Simulation summary

Calculations on thermal ALD of TiN on N/Ti-terminated TiN(100) from Ti(CH3)2Cp2, then N2H4 (doses: 10 Pa for 2 s then 100 Pa for 10 s, with 5 s purges) with a mean-field microkinetic model on r2SCAN+rVV10//rev-vdW-DF2 (worse than guessing on published processes) (remark: this model missed its lab check; the model lacks some of a nitride's states, so a lack of growth may be false; the model has no sink for the precursor's carbon, so any that stays limits growth) yield an onset temperature of the ALD window in a scan from 50 to 400 °C of 400 °C. With a mean-field microkinetic model on optB88-vdW//rev-vdW-DF2 (worse than guessing on published processes), we obtain for thermal ALD of Rh on Rh(100) using CpRh(butadiene) followed by O₃ (doses: 10 Pa for 2 s then 100 Pa for 10 s, with 5 s purges) (remark: this model missed its lab check; the precursor already loosens a ligand as it lands; the model has no sink for the precursor's carbon, so any that stays limits growth; saturation is unsure, as dense layers rebuild the surface) an onset temperature of the ALD window in a scan from 50 to 400 °C of 200 °C.